Calculated properties

Within rev-vdW-DF2, the Al(CH3)/NiAl(110) adsorption system (Al/Ni-terminated, 12.8 Al/nm² preadsorbed) (0.94 nm² of surface per periodic cell) is found to have an adsorption-induced work function change of -0.03 eV and a highest harmonic wavenumber of the adsorbate of 3014 cm^-1.